Task: estimate the PBE+D3 result for laffittite (AgHgAsS$_{3}$) (-0.5% (001) biaxial strain).
Answer: reciprocal of the direction-averaged inverse hole effective mass 1.116 m_0

Q: What does optB86b-vdW+U give for BaSrHf2O6 (Fm-3m) (remark: doubtful)?
A: The reciprocal of the direction-averaged inverse hole effective mass is 1.207 m_0.

Task: estimate the DFT (PBE) result for ordered CdS$_{0.5}$Te$_{0.5}$ (P$\bar{4}$m2, No. 115).
Answer: reciprocal of the direction-averaged inverse hole effective mass 0.158 m_0

Task: estimate the DFT (PBEsol) result for ordered Hf$_{0.25}$Zr$_{0.75}$S$_{2}$ (I$\bar{4}$2m, No. 121).
Answer: reciprocal of the direction-averaged inverse hole effective mass 0.401 m_0